First-principles data

Task: estimate the DFT-HSE06 result for manganese-site copper ($\mathrm{Cu_{Mn}}$) in MgMnSn$_{4}$ in #69 (1 in 4) (remark: doubtful: it includes the strain energy of another functional's geometry).
Answer: substitutional energy 0.12 eV

Q: What does DFT-PBEsol give for AuIn$_{2}$SnBi in #156?
A: The softest optical mode frequency at q = 0 (negative if unstable) is 48.59 cm-1.

Task: estimate the r2SCAN+D3(BJ) result for neutral antisite selenium on the tellurium sublattice ($\mathrm{Se_{Te}}$) (site 5 of 6) in BiSb$_{5}$Se$_{3}$Te$_{6}$ in #156 (45-atom cell).
Answer: calculated widest band gap in the vicinity of the Fermi level 0.373 eV and calculated occupied-unoccupied gap 0.373 eV

Task: estimate the DFT-PBEsol result for calcium-site gadolinium ($\mathrm{Gd_{Ca}}$) in fluorite CaF$_{2}$ (1 in 8).
Answer: substitutional energy 2.01 eV

Task: estimate the vdW-DF-C09 result for a neutral vacant carbon site ($\mathrm{Va_{C}}$) (next to 3 Nb and 1 Si) in NbSiC$_{2}$ in #31 (32-atom cell).
Answer: DOS near E$_{F}$ (about ±0.4 eV) 0.447 states/eV per atom

Task: estimate the DFT (LDA) result for the (110) Sc$_{3}$Pd$_{2}$Zn surface in #123 (7.0 Å film) (remark: doubtful: it includes the strain energy of another functional's geometry).
Answer: γ$_{surf}$ 1.64 J/m2

Task: estimate the DFT-PBEsol result for silicon-site antimony ($\mathrm{Sb_{Si}}$) (4-fold site) in PuPt$_{2}$Si$_{2}$ in #67 (1 in 12) (remark: not the ground state).
Answer: unit-cell edge length a 5.974 Å, cell parameter along the b axis 5.987 Å, c 9.771 Å, average bond length at the dopant site (4 nearest neighbors) 2.577 Å and relative change in volume per atom 2.361 %

Q: What does DFT-r2SCAN give for MgCdHgTe$_{3}$ in #115?
A: The unit-cell edge length a is 4.634 Å and the c is 19.48 Å.

Task: estimate the OFR2 result for Ta$_{5}$Nb$_{3}$N$_{8}$ in #38 (remark: doubtful: it includes the strain energy of another functional's geometry).
Answer: excess enthalpy over a mechanical mixture of P63/mmc NbN and P63/mmc TaN -3.700 meV atom⁻¹

Task: estimate the r2SCAN+SOC result for the (110) surface of MgScZnIn in F-43m (21.6 Å film).
Answer: workfunction 4.18 eV

Task: estimate the MS-B86bl result for vanadium-site bismuth ($\mathrm{Bi_{V}}$) in A15 V$_{3}$Au (1 in 24).
Answer: DOS near E$_{F}$ (about ±0.4 eV) 1.240 states/eV per atom

Q: What does SG4 give for a neutral vacant titanium site ($\mathrm{Va_{Ti}}$) (next to 6 Se) in Hf$_{3}$Ti$_{2}$Se$_{9}$Te in #156 (45-atom cell, from the pure elements) (remark: doubtful: it includes the strain energy of another functional's geometry)?
A: The E$_{form}$ is 4.46 eV.

Q: What does DFT (LDA) give for a bromine substitutional on sulfur in HfTaS2Se2 in C2/m (substituted fraction x = 1/12)?
A: The DOS near E$_{F}$ (about ±0.4 eV) is 0.327 states/eV per atom.

Q: What does DFT-r2SCAN give for W substituting for Mo in Zr2MoRh in P4/mmm (1 in 8)?
A: The unit-cell edge length a is 3.307 Å, the c is 6.612 Å, the average bond length at the dopant site (8 nearest neighbors) is 2.869 Å and the relative change in volume per atom is 0.079 %.

Task: estimate the PET-OMat-S (machine-learned potential) result for manganese-site lead ($\mathrm{Pb_{Mn}}$) (site 2 of 2) in CrMn$_{3}$S$_{6}$ in #148 (1 in 9).
Answer: substitutional energy 2.23 eV

Task: estimate the DFT (LDA) result for neutral antisite gallium on the phosphorus sublattice ($\mathrm{Ga_{P}}$) (site 7 of 7) in Ga$_{6}$Al$_{2}$P$_{7}$Sb in #1 (32-atom cell, from the pure elements) (remark: doubtful: it includes the strain energy of another functional's geometry).
Answer: E$_{form}$ 2.25 eV

In experiments on undoped TiO2 (phase not stated), the band gap is 3.2 eV (bulk).
Q: What does DFT-HSE06 give for titanium-site manganese ($\mathrm{Mn_{Ti}}$) in baddeleyite-type TiO$_{2}$ (1 in 8)?
A: The calculated widest band gap in the vicinity of the Fermi level is 3.122 eV, the calculated occupied-unoccupied gap is 3.122 eV, the cell spin magnetic moment is 3 μ_B and the maximum local spin moment is 2.729 μ_B.

Q: What does DFT-PBEsol give for Ti$_{3}$Ir$_{2}$Zn$_{3}$ in #189?
A: The formation energy is -0.50 eV atom⁻¹.

Q: What does PET-OMAD-S (machine-learned potential) give for Sr$_{2}$Ag$_{3}$ZnAl$_{4}$ in #115?
A: The B$_{0}$ is 61 GPa.

Q: What does MS-PBEl give for Hg2CuTi-type Mn$_{2}$CoGe (remark: doubtful)?
A: The calculated band gap is 0.00 eV.

Q: What does DFT-r2SCAN give for Sr$_{2}$IrZn in #160?
A: The calculated band gap is 0.00 eV.

Task: estimate the DFT-r2SCAN result for a neutral vacant cobalt site ($\mathrm{Va_{Co}}$) (site 2 of 3) in Mn$_{6}$Co$_{5}$Pt in #71 (24-atom cell).
Answer: DOS near E$_{F}$ (about ±0.4 eV) 0.882 states/eV per atom, spin polarization near E$_{F}$ 38.65 %, cell spin magnetic moment 48.78 μ_B and maximum local spin moment 3.376 μ_B

Q: What does DFT-HSE06 give for the (010) Ta$_{5}$Co surface in #65 (6.6 Å film) (remark: doubtful: it includes the strain energy of another functional's geometry)?
A: The γ$_{surf}$ is 2.84 J/m2.

Task: estimate the DFT (LDA) result for In$_{9}$GaSnPb in #25 (remark: doubtful: the k-mesh, or the interpolation on it, may be too coarse).
Answer: DOS near E$_{F}$ (about ±0.4 eV) 0.397 states/eV per atom